Mo(100) with one Mo atom 4.6 Å below the surface replaced by Pd by rev-vdW-DF2 (remark: this method missed its lab check on pure metals) => substitution energy of Pd for Mo relative to bulk Pd and bulk Mo 0.78 eV